Computed values

When TiHfCN [R3m] is calculated with DFT (PBEsol), the D_calc is 9.757 g/cm3, the average nearest-neighbour interatomic distance is 2.186 Å, the lattice parameter a is 3.125 Å, the lattice parameter c is 15.24 Å and the mean distance d_avg of the 6 nearest atoms from the Ti site is 2.175 Å.